Calculated properties

Q: What does DFT-PBEsol give for the band of the symmetric N-H stretch of weakly hydrogen-bonded NH2 bonded to Si (one mode per cell) at the reacting site after the step N-H* + SiMe2(NMe2)2 → N-SiMe(NMe2)2* + CH4 on β-phase Si3N4 (0001) surface with areal densities of 6.0 NH2/nm² and 6.0 NH/nm² (1.5 nm² supercell) (remark: the product may have lower forms)?
A: The mean length of the stretching bonds is 1.026 Å.

Task: estimate the HSE06 on r2SCAN geometries result for 3C-SiC (F-43m) with Bi on 1.56% of the Si sites (7.6×10²⁰ cm⁻³) (periodic array of neutral dopants, at the undoped r2SCAN lattice, no spin-orbit coupling) (remark: not checked against measurements).
Answer: Fermi level above the conduction band edge 0.427 eV

Q: What does transition-state theory on r2SCAN+rVV10 (no better than guessing on published processes) give for the initial uptake of SiH4 with no inhibitor on bare buckled-dimer Ge(100)-p(2×2) vs a-SiO2 (4.1 OH/nm²) (10 Pa precursor partial pressure) (remark: this method missed its lab check on sticking probabilities; first steps on ideal surfaces, not a film's selectivity; one patch of a glass that a learned potential made; the limits are for a further step that takes 1 s or no time; the slab has a lower form; this approach missed its lab check on selectivity)?
A: The lower limit of log10 of the uptake rate on bare Ge over that on SiO2 (500 °C) is 5.5, the lower limit of log10 of the uptake rate on bare Ge over that on SiO2 (600 °C) is 3.6, the upper limit of log10 of the uptake rate on bare Ge over that on SiO2 (500 °C) is 7.0 and the upper limit of log10 of the uptake rate on bare Ge over that on SiO2 (600 °C) is 6.4.

Task: estimate the harmonic transition-state theory on optB88-vdW//rev-vdW-DF2 result for the reaction TiBr3* → TiBr2* + Br* on Si-terminated C49-TiSi2(021) (axes a < c < b) (remark: the same calculation in rev-vdW-DF2 missed its lab check on barriers).
Answer: log10 of the backward rate constant in s⁻¹ (300 °C, per site at unit coverages) 6.8

Task: estimate the RPBE//rev-vdW-DF2 result for SiO_ads → O_ads + Si_ads on the (0001) surface of ruthenium.
Answer: activation barrier from the adsorbed reactant 0.70 eV and energy of the transition state relative to the gas-phase reactant -1.44 eV

Q: What does HSE06 on r2SCAN geometries give for hexagonal SiC (4H, P6₃mc) containing 7.6×10²⁰ As atoms/cm³ in place of 1.56% of the C atoms (periodically repeated neutral dopants, h site coordinated by 4 Si, r2SCAN lattice constants of the pristine host, site symmetry 3m, no SOC) (remark: not checked against measurements)?
A: The calculated band gap of the undoped host is 3.136 eV.

Task: estimate the r2SCAN ΔSCF on r2SCAN+rVV10 geometries result for a surface Al atom (bonded to 3 O, and to Cl of the adsorbate; 0.3 Å above the adsorbate-free surface's top heavy atom) beside reacted SiMeCl3 (split into CH3Cl2Si (on Al and O) and Cl (on Al)) on pristine (0001) facet of α-phase Al2O3 (surface coverage 0.73 nm⁻²) (remark: its lab check passed, but had no case like this; its calibration, in a metal, may not carry over; other products may be lower).
Answer: core-level Al 2p3/2 binding energy (from the vacuum level of the adsorbate-free surface, calibrated to one measured line) 78.87 eV

Task: estimate the rev-vdW-DF2 result for the overall reaction MoO2I2(g) + 3 HCOOH(g) → Mo(s) + 3 CO2(g) + 2 H2O(g) + 2 HI(g) (remark: this method missed its lab check, putting depositions too far uphill).
Answer: electronic reaction energy 0.62 eV, reaction free energy with each gas at 1 bar (200 °C) -1.36 eV, reaction free energy with each gas at 1 bar (300 °C) -1.72 eV and reaction free energy with each gas at 1 bar (400 °C) -2.08 eV

Q: What does optB88-vdW on rev-vdW-DF2 geometries give for an ordered monolayer of the amine C12H27N (R-NH2 → RNH2*, R = dodecyl) on bare Co(0001) surface (remark: not checked against measurements; a small difference, which magnifies errors)?
A: The reaction energy per added molecule (on going from 3.81 to 4.76 per nm², negative if favourable) is -2.0 eV and the reaction energy per added molecule (on going from 4.76 to 5.44 per nm², negative if favourable) is -1.7 eV.

Q: What does DFT-HSE06 give for substitutional Te in Si (charge +1, spin 1/2, about Td symmetry, nucleus: Si with 3 Si at 2.34 Å and 1 Te at 2.65 Å, with the most spin, mean of 4 alike) (remark: probably depends on the cell's size; sensitive to the k-mesh; the isotropic part lacks core polarization)?
A: The isotropic ²⁹Si hyperfine coupling a is -10.1 MHz and the axial ²⁹Si hyperfine coupling b (A∥ = a + 2b) is -9.43 MHz.

Task: estimate the HSE06 on r2SCAN+rVV10 geometries result for a free-standing (112) film of 8 cation layers cut from tetragonal (P42/nmc) Hf0.5Zr0.5O2 (indexed on a 3.6 × 3.6 × 5.2 Å cell, Hf and Zr in alternate planes, with 1 HF taken up on each face per 37 Å² cell) (remark: not checked against measurements; it may have no barrier to the lower form; only metastable).
Answer: surface energy (mean of both faces, relative to the crystal and free HF at 0 K) 0.34 J/m2 and energy relative to the bulk monoclinic (P21/c) phase and free HF at 0 K 222.6 meV per cation

Q: What does LAK + Landauer transport give for the asymmetric 33.6° grain boundary (-2 -13 5)/(-3 -3 2) (Σ33) in CsCl-type ScAl (remark: the same calculation in r2SCAN missed its lab check on pure metals' clean boundaries; a lower structure may exist; may depend on the cell's size; a form of nearly equal energy has another resistance)?
A: The specific resistance is 4.50 fΩ m², the mean electron reflection probability is 62.6 % and the Landauer conductance per area is 0.1392 ×10¹⁵ S/m².